Calculated properties

r2SCAN run on Zr23S32 (zirconium sulfide) [P1] finished: cell volume per atom = 20.3 Å³ per atom
r2SCAN run on intermetallic YCuSn2 [Cmcm] finished: cell volume per atom = 22.8 Å³ per atom